Crystal	Method	Zn-F distance in the transition state (breaking bond) [Å]	Magnitude of the transition state's imaginary frequency (rigid slab) [cm-1]	Net Bader charge on the adsorbate in the transition state [e]	Zero-point correction to the forward barrier [eV]
surface reaction ZnF2_ads → ZnF_ads + F_ads on single-crystal Rh(111)	rev-vdW-DF2	2.40	64	-0.43	-0.01